DFT results

DFT-HSE06 gives the (Te_As–V_Ga) defect complex in GaAs (gallium arsenide) (charge -1, spin 1/2, about Cs symmetry, nucleus: As with 3 Ga at 2.42 to 2.45 Å, 3.68 Å from the atom with the most spin, mean of 2 alike) (remark: sensitive to the k-mesh; the isotropic part lacks core polarization; in a test radical the isotropic part was over 25% off the all-electron value) a ⁷⁵As hyperfine principal component A1 (ordered by increasing magnitude) of 82.1 MHz, a principal HFCC A(⁷⁵As), intermediate in magnitude of 83.6 MHz and a principal HFCC A(⁷⁵As), greatest in magnitude of 129 MHz.